Simulation summary

At the r2SCAN+rVV10 level, H2O adsorbed on bare TiN(111), ending in Ti (coverage 1.08 per nm², intact) (remark: the slab's magnetism is unchecked; the slab's magnetism is probably much exaggerated; at best metastable, as a reacted form is lower in r2SCAN+rVV10) shows a shortest bond from adsorbate O to surface Ti of 2.19 Å and a largest change in O-H bond length on adsorption of 0.012 Å.